DFT results

Within r2SCAN+D3(BJ), Ga2Al3NP4 [R3m] (remark: doubtful: it includes the strain energy of another functional's geometry) is found to have an enthalpy of formation of -0.62 eV per atom.

Within BEEF-vdW, LaAuIn$_5$ [P4/mmm, tetragonal] is found to have an enthalpy of formation of -0.32 eV per atom.

Mg$_4$Cd$_3$Se$_5$Te$_2$ [R3m, rhombohedral] was studied in PBEsol, where its enthalpy of formation equals -0.80 eV per atom.

Within OFR2, dimanganese nitride (Mn$_2$N) [P$\bar{3}$1m, trigonal] is found to have an enthalpy of formation of -0.44 eV per atom.